First-principles data

## monoclinic ZrO2 [P21/c], (001) surface, 10.4 Å film
DFT (PBE) results
remark: doubtful: it includes the strain energy of another functional's geometry
surface energy γ: 1.19 J/m^2
lab value: ZrO2 (monoclinic, P21/c): mean surface energy 2.9 J/m² (surface enthalpy, hydrated surface, averaged over facets, calorimetry on nanoparticles)

## SnGeO4 [Pmn21], (100) surface, 9.2 Å film
DFT (PBE) results
remark: doubtful: it includes the strain energy of another functional's geometry
surface energy γ: 1.39 J/m^2

## NiAl2 [Immm], (001) surface, 8.0 Å film
DFT (PBEsol) results
surface energy γ: 1.68 J/m^2

## (0001)-oriented hcp copper surface, film thickness 6.2 Å
DFT (PBEsol) results
surface energy γ: 1.66 J/m^2
lab value: Cu (Fm-3m): mean surface energy 1.67 J/m²